First-principles data

compound, case, functional, remark, binding energy (positive if bound) relative to 2 separate atoms of interstitial H 8.5 Å into the Si (Fermi level at the VBM of Si) [eV]
Si vacancy with added 2 H near the interface of Si3N4 on Si(001), "Si side of interface 1, d = 3.8 Å", HSE06, one site in one model; includes a wider rearrangement of the stack; not checked against measurements, 2.75